Computed values

crystal	case	method	remark	result
OH-terminated a-SiO₂, 4.1 OH/nm²	etch step (*O)SiF3 + HCl(g) → *OH + SiClF3(g) (HCl breaking the last Si-O back bond; once the site has reacted with 2 HF), at a site where one Si atom starts bonded to F at 1.56, F at 1.57, F at 1.57, O at 1.60 Å, 1.45 nm² cell	transition-state theory on ωB97M-V//r²SCAN+rVV10	r2SCAN+rVV10 missed its lab check on barriers; one patch of a glass that a learned potential made; one site of one small amorphous model; the surface is metastable, as it has a lower form	log10(rate/s⁻¹) per free site, from the gas at 1 Torr and 25 °C -16.5; log10(rate/s⁻¹) per free site, from the gas at 1 Torr and 250 °C -8.6; log10(rate/s⁻¹) per free site, from the gas at 1 Torr and 600 °C -4.3; lg(k/s⁻¹) at 25 °C, reactant already adsorbed -12.4; lg(k/s⁻¹) at 250 °C, reactant already adsorbed -2.1; lg(k/s⁻¹) at 600 °C, reactant already adsorbed 3.3
otherwise hydrogen-covered (0001) face of 4H-SiC with bilayer steps	reaction C2H4(g) → C2H4* (addition to dangling bonds; one C atom bonds to the bare site) at a bare C atom at a step's edge, a neighbouring C bears H, 2.62 nm² cell	transition-state theory on HSE06-D3(BJ)//r²SCAN+rVV10	r2SCAN+rVV10 missed its lab check on barriers	log10(rate/s⁻¹) per free site from the gas at 1 Torr, 1100 °C 2.0; log10(rate/s⁻¹) per free site from the gas at 1 Torr, 1350 °C 2.2; log10(rate/s⁻¹) per free site from the gas at 1 Torr, 1600 °C 2.3
2×1 reconstruction of the clean Si(001) surface	reaction H2O(g) → OH* + H* (dissociative adsorption) at the two atoms of one dimer (bare Si and bare Si), 2.36 nm² cell	transition-state theory on rev-vdW-DF2//r²SCAN+rVV10	r2SCAN+rVV10 missed its lab check on barriers	log10(rate/s⁻¹) per free site from the gas at 1 Torr, 600 °C 4.9; log10(rate/s⁻¹) per free site from the gas at 1 Torr, 800 °C 4.5; log10(rate/s⁻¹) per free site from the gas at 1 Torr, 1000 °C 4.2; common logarithm of the rate constant in s⁻¹ for the adsorbed reactant to cross the barrier at 400 °C 11.0; common logarithm of the rate constant in s⁻¹ for the adsorbed reactant to cross the barrier at 600 °C 11.3; common logarithm of the rate constant in s⁻¹ for the adsorbed reactant to cross the barrier at 800 °C 11.6
(111) CaF₂ surface	ligand transfer F* + AlCl(CH3)2 → Cl* + AlF(CH3)2, which hands Cl to a top Ca atom (originally bonded to 7 F), 1.52 nm² cell	transition-state theory on rev-vdW-DF2//r²SCAN+rVV10	r2SCAN+rVV10 missed its lab check on barriers; a higher saddle may lie on the way; a lower path may exist; the products lie above the transition state	log10(rate/s⁻¹) per free site, from the gas at 1 Torr and 350 °C 4.0; lg(k/s⁻¹) at 150 °C, reactant already adsorbed 2.4; lg(k/s⁻¹) at 250 °C, reactant already adsorbed 4.4; lg(k/s⁻¹) at 350 °C, reactant already adsorbed 5.7
bare amorphous HfO₂ surface	etch step CH3F(g) → CH3 (on 1 O) + F (on 1 Hf) (CH3F breaking its C-F bond), 1.19 nm² cell	transition-state theory on rev-vdW-DF2//r²SCAN+rVV10	not checked against measurements; one patch of a glass that a learned potential made	log10(rate/s⁻¹) per free site, from the gas at 1 Torr and 250 °C 0.0; log10(rate/s⁻¹) per free site, from the gas at 1 Torr and 600 °C 0.9; lg(k/s⁻¹) at 25 °C, reactant already adsorbed -4.2; lg(k/s⁻¹) at 250 °C, reactant already adsorbed 2.8; lg(k/s⁻¹) at 600 °C, reactant already adsorbed 6.6
2×1 reconstruction of the clean Si(001) surface	reaction Si3H8(g) → SiH(SiH3)2* + H* (dissociative adsorption; SiH(SiH3)2 goes to the Ge atom and H to the Si atom) at neighbouring atoms of two dimers in one row (bare Si and bare Ge), 2.36 nm² cell	transition-state theory on rev-vdW-DF2//r²SCAN+rVV10	r2SCAN+rVV10 missed its lab check on barriers; a state with two lone dangling bonds may have a lower, spin-polarized form	log10(rate/s⁻¹) per free site from the gas at 1 Torr, 400 °C 2.3; log10(rate/s⁻¹) per free site from the gas at 1 Torr, 600 °C 2.0; log10(rate/s⁻¹) per free site from the gas at 1 Torr, 800 °C 1.8; log10(rate/s⁻¹) per free site from the gas at 1 Torr, 1000 °C 1.7; common logarithm of the rate constant in s⁻¹ for the adsorbed reactant to cross the barrier at 400 °C 9.0; common logarithm of the rate constant in s⁻¹ for the adsorbed reactant to cross the barrier at 600 °C 9.8
bare NiO(100)	etch step CF4(g) → CF3 (on 1 Ni and 1 O) + F (on 1 Ni) (CF4 breaking its C-F bond), 1.38 nm² cell	transition-state theory on RPBE//r²SCAN+rVV10	not checked against measurements; its electronic state is in doubt; no Hubbard U	log10(rate/s⁻¹) per free site, from the gas at 1 Torr and 25 °C -43.1; log10(rate/s⁻¹) per free site, from the gas at 1 Torr and 250 °C -23.2; log10(rate/s⁻¹) per free site, from the gas at 1 Torr and 600 °C -12.4
clean GaAs(110)	reaction Al(CH3)3(g) → Al(CH3)2* + CH3* (dissociative adsorption; Al(CH3)2 goes to the As atom and CH3 to the Ga atom) at two bonded surface atoms (bare Ga and bare As), 1.35 nm² cell	transition-state theory on RPBE//r²SCAN+rVV10	r2SCAN+rVV10 missed its lab check on barriers	log10(rate/s⁻¹) per free site from the gas at 1 Torr, 400 °C -2.0; log10(rate/s⁻¹) per free site from the gas at 1 Torr, 550 °C -1.7; log10(rate/s⁻¹) per free site from the gas at 1 Torr, 700 °C -1.4